DFT results

Q: What does rigid-ion Morse (force field) give for MgZnO$_{2}$ [Cm, no. 8] (under biaxial strain of -1% in the (010) plane)?
A: The strain energy is 0.882 meV/atom and the mean in-plane stress (negative in compression) is -1.167 GPa.

Q: What does PET-OMat-S (machine-learned potential) give for LiDyPd$_{4}$ [F$\bar{4}$3m, no. 216] (under biaxial strain of -1.5% in the (001) plane)?
A: The strain energy is 3.039 meV/atom and the mean in-plane stress (negative in compression) is -1.904 GPa.

Q: What does PET-OMat-S (machine-learned potential) give for Ir3Co [Cmmm] (+2.25% biaxial strain in the (001) plane)?
A: The strain energy is 22.53 meV/atom and the mean in-plane stress (negative in compression) is 11.38 GPa.

Q: What does DFT-LDA give for Ge3Si [P-6m2] (+1% uniaxial strain along [0001])?
A: The strain energy is 1.105 meV/atom and the longitudinal stress in uniaxial tension (+) or compression (−) is 1.642 GPa.

Q: What does SevenNet-l3i5 (machine-learned potential) give for thortveitite-type Zn$_{2}$V$_{2}$O$_{7}$ (under biaxial strain of +2% in the (010) plane)?
A: The strain energy is 3.856 meV/atom and the mean in-plane stress (negative in compression) is 2.435 GPa.

Q: What does CHGNet 0.3.0 (machine-learned potential) give for BaSrTi$_{2}$O$_{6}$ [Pmm2, no. 25] (uniaxial strain ε = +2.25% along [100])?
A: The strain energy is 3.549 meV/atom and the longitudinal stress in uniaxial tension (+) or compression (−) is 3.815 GPa.

Q: What does DFT (r2SCAN) give for MgZnSi2O6 [R3] (-2.4% uniaxial strain along [11-20])?
A: The strain energy is 6.153 meV/atom and the longitudinal stress in uniaxial tension (+) or compression (−) is -9.223 GPa.

Q: What does SevenNet-l3i5+D3(BJ) (machine-learned potential) give for Mg2Zn2S3Se [P3m1] (-0.8% biaxial strain in the (0001) plane)?
A: The strain energy is 0.945 meV/atom and the mean in-plane stress (negative in compression) is -0.882 GPa.